1. reaction CH$_{2}$C(O)CHCHCHCH* + O* → CHCHCHCHC(CH)O* + OH* on the Ir(211) surface: rev-vdW-DF2 (remark: a much lower path may exist) d$_{TS}$(C-H), breaking bond 1.34 Å, H-O bond length in the transition state (forming bond) 1.38 Å, rigid-slab imaginary frequency at the first-order saddle point, given as a positive number 1428 cm-1, net atomic Bader charges summed over the adsorbate in the transition state -1.29 e, zero-point energy correction to the forward activation energy -0.16 eV
2. the reaction Ru(EtCp)2* → Ru(cyclo[C(CHCH3)CHCHCHCH])(EtCp)* + H* on Ru(0001) precovered with 1.3 (EtCp) per nm², 1.59 nm² cell: rev-vdW-DF2 d$_{TS}$(C-H), breaking bond 1.44 Å, rigid-slab imaginary frequency at the first-order saddle point, given as a positive number 830 cm-1, net atomic Bader charges summed over the adsorbate in the transition state -0.18 e, zero-point energy correction to the forward activation energy -0.15 eV
3. H-transfer step from adsorbed CH$_{3}$CH$_{2}$CH$_{3}$ to the Rh(111) surface, CH$_{3}$CH$_{2}$CH$_{3}$* → CH$_{3}$CH$_{2}$CH$_{2}$* + H*: rev-vdW-DF2 d$_{TS}$(C-H), breaking bond 1.58 Å, rigid-slab imaginary frequency at the first-order saddle point, given as a positive number 903 cm-1, net atomic Bader charges summed over the adsorbate in the transition state 0.01 e, zero-point energy correction to the forward activation energy -0.14 eV
4. H-transfer step from adsorbed CH$_{3}$N to the Mo(321) surface, CH$_{3}$N* → CH$_{2}$N* + H*: rev-vdW-DF2 d$_{TS}$(C-H), breaking bond 1.59 Å, rigid-slab imaginary frequency at the first-order saddle point, given as a positive number 947 cm-1, net atomic Bader charges summed over the adsorbate in the transition state -1.04 e, zero-point energy correction to the forward activation energy -0.14 eV
5. the reaction CH2OH* → CHOH* + H* on Pt(111): rev-vdW-DF2 d$_{TS}$(C-H), breaking bond 1.44 Å, rigid-slab imaginary frequency at the first-order saddle point, given as a positive number 767 cm-1, net atomic Bader charges summed over the adsorbate in the transition state 0.17 e, zero-point energy correction to the forward activation energy -0.16 eV
6. the reaction CH3CH2CH2CH3* → CH3CH2CH2CH2* + H* on Si-terminated tetragonal WSi2(112): rev-vdW-DF2 d$_{TS}$(C-H), breaking bond 1.49 Å, rigid-slab imaginary frequency at the first-order saddle point, given as a positive number 1290 cm-1, net atomic Bader charges summed over the adsorbate in the transition state -0.41 e, zero-point energy correction to the forward activation energy -0.15 eV
7. CH$_{3}$C(CH$_{3}$)CH$_{3}$* → CH$_{3}$C(CH$_{2}$)CH$_{3}$* + H* on N/Ti-terminated TiN(100): rev-vdW-DF2 (remark: a much lower path may exist) d$_{TS}$(C-H), breaking bond 1.58 Å, rigid-slab imaginary frequency at the first-order saddle point, given as a positive number 733 cm-1, net atomic Bader charges summed over the adsorbate in the transition state -0.39 e, zero-point energy correction to the forward activation energy -0.20 eV
8. surface decomposition of CHNH$_{2}$* to CNH$_{2}$* + H* on the Si termination of Mo$_{3}$Si(110): rev-vdW-DF2 d$_{TS}$(C-H), breaking bond 1.63 Å, rigid-slab imaginary frequency at the first-order saddle point, given as a positive number 803 cm-1, net atomic Bader charges summed over the adsorbate in the transition state -1.15 e, zero-point energy correction to the forward activation energy -0.16 eV
9. CH$_{2}$C* → CHC* + H* on Co/Si-terminated CoSi(100): rev-vdW-DF2 d$_{TS}$(C-H), breaking bond 1.78 Å, rigid-slab imaginary frequency at the first-order saddle point, given as a positive number 651 cm-1, net atomic Bader charges summed over the adsorbate in the transition state -1.66 e, zero-point energy correction to the forward activation energy -0.15 eV
10. the reaction CHCHCHCCH* → CHCCHCHC* + H* on Si-terminated NbSi2(10-12): rev-vdW-DF2 d$_{TS}$(C-H), breaking bond 1.54 Å, rigid-slab imaginary frequency at the first-order saddle point, given as a positive number 1116 cm-1, net atomic Bader charges summed over the adsorbate in the transition state -3.09 e, zero-point energy correction to the forward activation energy -0.17 eV
11. the reaction CHC* → C2* + H* on Si-terminated CoSi2(111): rev-vdW-DF2 d$_{TS}$(C-H), breaking bond 1.36 Å, rigid-slab imaginary frequency at the first-order saddle point, given as a positive number 1010 cm-1, net atomic Bader charges summed over the adsorbate in the transition state -1.63 e, zero-point energy correction to the forward activation energy -0.16 eV
12. the reaction CH2CH* → C2H2* + H* on Sc/Si-terminated ScSi(010) (axes c < a < b): rev-vdW-DF2 d$_{TS}$(C-H), breaking bond 1.53 Å, rigid-slab imaginary frequency at the first-order saddle point, given as a positive number 947 cm-1, net atomic Bader charges summed over the adsorbate in the transition state -2.04 e, zero-point energy correction to the forward activation energy -0.13 eV
13. reaction CH$_{3}$CH(C)NCHCNCCH$_{2}$* + O* → CH$_{3}$CH(C)NCHCNCCH* + OH* on the Ni(111) surface: rev-vdW-DF2 d$_{TS}$(C-H), breaking bond 1.39 Å, H-O bond length in the transition state (forming bond) 1.31 Å, rigid-slab imaginary frequency at the first-order saddle point, given as a positive number 1507 cm-1, net atomic Bader charges summed over the adsorbate in the transition state -1.89 e, zero-point energy correction to the forward activation energy -0.15 eV